DFT results

* Ge3Si [P-4m2]: DFT (LDA) V/N 21 A^3/atom
* GeSi2N4 [P21/m]: MACE-MPA-0 (machine-learned potential) V/N 11 A^3/atom